Computed values

When a V atom (in C3H7O2V; bonded to 2 O, and to 2 O of the surface) of the adsorbed product of the step O-VO(OiPr)2* + H → O-VO(OiPr)* + iPrOH (earlier: VO(OiPr)3 binds at O-H and loses OiPr as iPrOH) on α-cristobalite SiO2(101) with 4.9 Q³ silanols/nm² (at a coverage of 0.61/nm²) is calculated with r²SCAN ΔSCF on r²SCAN+rVV10 geometries (remark: its lab check passed, but had no case like this; its calibration, in a metal, may not carry over; the product may have lower forms; about the mean of a spin-split line; less sure for a transition metal in a compound), the BE(V 2p3/2) relative to E_vac of the surface prior to adsorption (single-line experimental calibration) is 521.48 eV.